First-principles data

compound; space group; system; functional; remark; result; lab value
AuTaS3; Cmcm, #63; at p = 8 GPa; DFT (PBEsol); -; average volume per atom 17 Å^3/atom; -
BeSe; P6_3/mmc, #194; at p = 2 GPa; hybrid DFT (HSE06); -; "calculated minimum direct band gap 3.330 eV; hole effective mass m_h* harmonically averaged over directions 0.375 mₑ"; BeSe (zincblende, F-43m) at ambient pressure: smallest direct gap 5.5 eV (direct gap at zone centre)
Nb4Mo3Ru; Pmmm, #47; -; r²SCAN-L; doubtful: it includes the strain energy of another functional's geometry; E_f -0.2 eV/atom; -
Fe6C3N2; R-3m, #166; -; vdW-DF-cx; -; electronic DOS in a window of about ±0.4 eV centered on the Fermi energy 0.862 states/eV per atom; -